crystal	space group	system	method	remark	isotropic ¹¹⁹Sn hyperfine coupling constant A$_{iso}$ [MHz]	anisotropic part (A∥ − a)/2 of the ¹¹⁹Sn hyperfine interaction [MHz]
zinc-blende GaAs	F-43m	Sn on Ga's site next to a vacancy of As, charge +1, spin 1/2, about Cs symmetry, nucleus: Sn with 3 As at 2.71 to 2.73 Å, part of the defect, 3.32 Å from the atom with the most spin	DD-PBE0 on HSE06 geometries	this charge is never the stable one; the isotropic part lacks core polarization	-2369	-39.3